{"compound": "triclinic Au2Cs2HfSSe3", "space_group": "P1", "method": "PET-OMAD-S (machine-learned potential)", "remark": "without LO-TO splitting", "ω_max(Γ) [cm-1]": 338}
{"compound": "In5Ni", "space_group": "P4/mmm", "method": "TPSS", "remark": "doubtful: it includes the strain energy of another functional's geometry", "ΔHf [eV atom⁻¹]": 0.0}
{"compound": "monoclinic CdSSeZn", "space_group": "Cm", "method": "Stillinger-Weber (force field)", "average volume per atom [Å3/atom]": 24}
{"compound": "trigonal BaGa4O8Sr", "space_group": "P-31m", "method": "LDA", "CBM effective mass [m_e]": 0.34}
{"compound": "hexagonal BaInNi", "space_group": "P6_3/mmc", "method": "GGA-PBEsol", "ħω_p (directional average) [eV]": 4.210, "free-carrier plasma energy in the ab plane [eV]": 4.544, "ħω_p,c [eV]": 3.446, "direction-averaged ρλ [10⁻¹⁶ Ω m²]": 14.98, "resistivity–mean free path product in the basal plane [10⁻¹⁶ Ω m²]": 13.80, "ρλ product along [001] [10⁻¹⁶ Ω m²]": 18.06}
{"compound": "orthorhombic CMoSiTi", "space_group": "Pmm2", "method": "GGA-PBEsol", "lowest zone-center optical phonon frequency (negative if imaginary) [cm-1]": 50.91}
{"compound": "double perovskite Ca2LaO6Ta", "method": "MACE-MPA-0+D3(BJ) (machine-learned potential)", "remark": "without LO-TO splitting", "ω_max(Γ) [cm-1]": 747}
{"compound": "orthorhombic GeLa2N2Ru4Si3", "space_group": "Amm2", "method": "BEEF-vdW", "ΔHf [eV atom⁻¹]": -0.8}